{"compound": "Sn substituting for Co at the Σ11 (113)[1-10] symmetric tilt grain boundary in fluorite CoSi2", "system": "one solute atom per 0.94 nm²", "method": "RPBE", "remark": "not checked against measurements", "E_seg,min (from a substitutional site in bulk CoSi₂, negative if bound) [eV]": -0.77}
{"compound": "substitutional Mo on the Si site at the Si-terminated CoSi₂(111)/Ta-terminated WC-type TaN(0001) coincidence interface", "system": "1 solute per 0.86 nm², 7:12 surface unit cell match, twist angle 10.9°, TaN strain -2.2% and -2.2%", "method": "DFT (PBEsol)", "remark": "not checked against measurements; an idealized interface, with no sites tried inside the TaN; may depend strongly on the coverage; the solute relaxes over 1 Å off that site", "E_seg,min (from a substitutional site in bulk CoSi₂, negative if bound) [eV]": -0.55}
{"compound": "sulfur substituting for cobalt at the coincidence interface between Si-terminated CoSi₂(111) and Ru(0001)", "system": "solute replaces Co, solute–interface distance 1.4 Å, concentration 1 atom per 0.86 nm², surface meshes matched 7:13, azimuthal rotation 5.2°, epitaxial strains in Ru of 2% and 2%", "method": "r2SCAN meta-GGA", "remark": "not checked against measurements; an idealized interface, with no sites tried inside the Ru", "segregation energy E_seg (zero: solute substituting in bulk CoSi₂, negative: bound) [eV]": 0.57}
{"compound": "substitutional Ru on the Si site at the Si-terminated CoSi₂(111)/Ti(0001) coincidence interface", "system": "one solute per 0.86 nm² of interface, lattice-matched at 7:12 surface cells with a 10.9° twist, mismatch strain of -2.2% and -2.2% taken up by Ti", "method": "DFT (PBEsol)", "remark": "not checked against measurements; an idealized interface, with no sites tried inside the Ti; the partner has distorted; a lower, rearranged form isn't counted; the interface was relaxed in a higher electronic state", "E_seg,min (from a substitutional site in bulk CoSi₂, negative if bound) [eV]": -0.17}
{"compound": "Cu substituting for Co at the coincidence interface of Si-terminated CoSi2(111) with N-terminated wurtzite AlN(000-1)", "system": "solute on the most compressed Co site, one per 1.10 nm², 9:13 cell match, 13.9° rotation, AlN strain 0.7% and 0.7%", "method": "r2SCAN meta-GGA", "remark": "not checked against measurements; an idealized interface, with no sites tried inside the AlN", "segregation energy E_seg (zero: solute substituting in bulk CoSi₂, negative: bound) [eV]": 0.33}
{"compound": "Si-terminated CoSi₂(111)/β-Si₃N₄(0001) coincidence interface with Ni on the Co site", "system": "1 solute per 0.49 nm², 4:1 surface unit cell match, twist angle 0°, Si₃N₄ strain -1.2% and -1.2%", "method": "DFT (PBEsol)", "remark": "not checked against measurements; an idealized interface, with no sites tried inside the Si3N4; depends on the coverage, as the cell is narrow", "E_seg,min (from a substitutional site in bulk CoSi₂, negative if bound) [eV]": -0.15}